Compound  Symmetry  Functional  Remark  Result
Sc4MgCu2Ag  R-3m  r²SCAN  -  nearest neighbours (Sc–Ag) 2.83 Å; nearest neighbours (Sc–Cu) 2.83 Å; nearest neighbours (Sc–Mg) 2.95 Å
GeTaF₇  P2₁, No. 4  r²SCAN+rVV10 shifted to the HSE06 gap  -  onset of direct absorption at 1 per μm 5.88 eV; calculated onset above band gap 0.11 eV; onset of direct absorption at 10 per μm 5.94 eV; direct absorption at 589 nm 0.00 per μm; efficiency of an ideal solar cell 0.5 μm thick by direct absorption 0.0 %
intermetallic MgTaPd₂  P4/mmm, No. 123  r²SCAN  -  states at the Fermi level 0.49 per eV per atom
RbBaTaS₄ (rubidium barium tantalum sulfide)  P2₁/m, No. 11  r²SCAN+rVV10  -  calculated least direct gap with spin-orbit coupling 2.93 eV
Y₂GeNbN₅  Cmc2₁, No. 36  r²SCAN + spin-orbit coupling  -  r2SCAN gap with the coupling 0.59 eV
intermetallic Au₄Al  Cmmm, No. 65  r²SCAN  -  resistivity times mean free path along worst axis 11.9 ×10⁻¹⁶ Ω m²
C14H10BrN3O3  P1  r²SCAN+rVV10 shifted to the HSE06 gap  -  onset of direct absorption at 1 per μm 3.20 eV; calculated onset above band gap 0.16 eV; onset of direct absorption at 10 per μm 3.20 eV; direct absorption at 589 nm 0.00 per μm; efficiency of an ideal solar cell 0.5 μm thick by direct absorption 2.5 %
intermetallic PdAg₂Zn  P4/mmm, No. 123  r²SCAN  -  mean Bader basin volume (Pd) 17.4 Å³; mean Bader basin volume (Ag) 16.3 Å³; mean Bader basin volume (Zn) 12.7 Å³
DyMnCu₄P₃ (dysprosium manganese copper phosphide)  Pnma, No. 62  r²SCAN  -  volume 14.2 Å³ per atom
Mg4Rh5Ga  P4/mmm  r²SCAN  metallic, and in good metals electrons carry most of the heat  bulk over shear modulus 1.90; longitudinal sound speed 5.54 km/s; transverse sound speed 3.08 km/s; mean sound speed 3.43 km/s; Debye temperature 419 K; minimum lattice thermal conductivity 1.1 W/(m K)
intermetallic TaPd₆Au₅  Cmmm, No. 65  r²SCAN  -  field gradient Vzz (Ta) 3.24 ×10²¹ V/m²; field gradient's asymmetry (Ta) 0.82; quadrupole coupling size (Ta) 248 MHz; highest NQR line (Ta) 49.3 MHz
MgNiO₃ (magnesium nickel oxide)  Pnma, No. 62  r²SCAN+U  -  shear modulus 116 GPa; Young's modulus 293 GPa; Poisson ratio 0.26; density 4.96 g/cm³; hydrostatic bulk modulus 203 GPa; universal anisotropy index 0.26
AlBa₂SbAs  P2₁/m, No. 11  r²SCAN+rVV10  -  volume 35.0 Å³ per atom
intermetallic YMnZn₁₁  C2/m, No. 12  r²SCAN  -  elastic constant (C46) -1.7 GPa
intermetallic Ba₅Rh  Pmma, No. 51  r²SCAN  -  net magnetic moment 0.02 μB per atom
hexagonal Bi₂Ge₂Te₅  P3̄m1, No. 164  r²SCAN+rVV10  -  gap slope with pressure -154 meV/GPa; calculated gap slope with log volume 5.21 eV; calculated least direct gap slope with log volume 6.39 eV; hydrostatic bulk modulus 33.7 GPa
ThRhSi₃ (thorium rhodium silicide)  I4mm, No. 107  r²SCAN  -  reflectance (450 nm) 51 %; reflectance (550 nm) 55 %; reflectance (633 nm) 53 %; reflectance (650 nm) 53 %
Na₂Pb₃CeSe₆ (sodium lead cerium selenide)  C2/m, No. 12  HSE06  -  calculated band gap 1.34 eV
CaMgCoF₆ (calcium magnesium cobalt fluoride)  P3̄1c, No. 163  HSE06  -  sizes of the largest moments within atomic spheres (Co) 2.66 μB
intermetallic CaCu₄Ga  P6̄m2, No. 187  r²SCAN  -  interband ε2 (3 eV) 6.3; interband ε2 (5 eV) 5.5
CaPb₂PuO₆ (calcium lead plutonium oxide)  P2₁/c, No. 14  r²SCAN  -  calculated band gap 0.90 eV
YFeCoB2  I-4m2  r²SCAN  -  shear modulus 102 GPa; Young's modulus 249 GPa; Poisson ratio 0.22; density 6.23 g/cm³; hydrostatic bulk modulus 144 GPa; universal anisotropy index 0.58
Na₂PuTe₃ (sodium plutonium telluride)  C2/m, No. 12  r²SCAN+rVV10  -  nearest neighbours (Pu–Te) 3.05 Å; nearest neighbours (Na–Te) 3.13 Å
Ba2EuCl7  P21/c  r²SCAN+rVV10 shifted to the HSE06 gap  -  refractive index at long wavelengths 1.88; electronic permittivity 3.53; refractive index at 589 nm 1.62; birefringence at long wavelengths 0.040; birefringence at 589 nm 0.968; onset of direct absorption at 1 per μm 1.98 eV
K2UF6  P-62m  r²SCAN+U  -  net magnetic moment 0.00 μB per atom
Zr2Ru3Sb2  R3m  r²SCAN  -  shear modulus 89.4 GPa; Young's modulus 230 GPa; Poisson ratio 0.29; density 9.42 g/cm³; hydrostatic bulk modulus 180 GPa; universal anisotropy index 0.02
intermetallic Hf₂AuZn  P4/mmm, No. 123  r²SCAN  -  interband ε2 (3 eV) 10; interband ε2 (5 eV) 8.8
Mg4Pt15Al  P4/mmm  r²SCAN  -  mean Bader charge (Mg) 1.66 e; mean Bader charge (Pt) -0.59 e; mean Bader charge (Al) 2.18 e
ZnMn4F10  R-3m  r²SCAN+U  -  electrons per atom (filled shells, Zn 3d) 10; band centre from the valence band top (filled shells, Zn 3d) -4.42 eV; electrons per atom (filled shells, Mn 3d) 5.1; band centre from the valence band top (filled shells, Mn 3d) -1.41 eV; electrons per atom (filled shells, F 2p) 5.7; band centre from the valence band top (filled shells, F 2p) -3.95 eV
Pd₁₂AlSb₃ (palladium aluminum antimonide)  P4/mmm, No. 123  r²SCAN  -  resistivity times mean free path along worst axis 30.3 ×10⁻¹⁶ Ω m²
intermetallic NiAuBi  F4̄3m, No. 216  r²SCAN  -  nearest neighbours (Ni–Au) 2.68 Å; nearest neighbours (Ni–Bi) 2.68 Å
intermetallic Mg₄Pt₂AgAu  R3̄m, No. 166  r²SCAN  -  mean Bader basin volume (Mg) 5.4 Å³; mean Bader basin volume (Pt) 30.0 Å³; mean Bader basin volume (Ag) 23.0 Å³; mean Bader basin volume (Au) 27.1 Å³